Computed values

Within r2SCAN ΔSCF, a tantalum-for-zirconium substitution adjacent to a gallium-for-zirconium substitution in baddeleyite (zirconia) (charge 0, atom: Ta with 7 O at 1.94 to 2.28 Å, part of the defect) (remark: such values missed their lab check, which had only other elements; the frozen core may make Ta's shifts 10 to 20% too large) is found to have a Ta 4f binding energy minus that of tantalum substituting for zirconium in charge state +1 of -0.37 eV, an initial-state contribution to the Ta 4f core-level shift relative to substitutional Ta on the Zr site in charge state +1 of -0.38 eV and a core-hole screening contribution to the Ta 4f binding-energy shift with respect to substitutional Ta_Zr with charge +1 of 0.01 eV.

An oxygen monovacancy adjacent to a tantalum-for-hafnium substitution in ordered Hf0.5Zr0.5O2 (space group Pc) (polar orthorhombic phase, Hf and Zr in alternate (001) planes, charge +3, on the O site with 2 Hf at 2.13 to 2.25 Å and 2 Zr at 2.13 to 2.26 Å, atom: Ta with 6 O at 1.90 to 2.18 Å, part of the defect) was studied in PBEsol ΔSCF on r2SCAN geometries (remark: such values missed their lab check, which had only other elements; the frozen core may make Ta's shifts 10 to 20% too large), where its Ta 4f binding energy minus that of tantalum substituting for hafnium in charge state +1 equals -0.05 eV.